Formula & Symmetry & System & Method & Remark & Effective mass of electrons [m_0] \\
\hline
Cu2HfS3 & P21/m & - & optB88-vdW & doubtful & 0.99 \\
tetragonal cesium copper gold chloride Cs$_2$CuAuCl$_6$ & I4/mmm & - & PBEsol+U & - & 0.87 \\
monoclinic At1 Cd1 Cl1 & C2 & - & optPBE-vdW & - & 0.29 \\
monoclinic Mo4 S4 Se6 W1 & Cm & two-dimensional (2D) nanosheet, 2 layers thick & rVV10 & - & 0.53 \\